DFT results

Task: estimate the SevenNet-0+D3(BJ) (machine-learned potential) result for Ag1 As1 Ba1 O4 [P-42c].
Answer: lowest optical phonon frequency at Γ (imaginary shown as negative) -53.20 cm⁻¹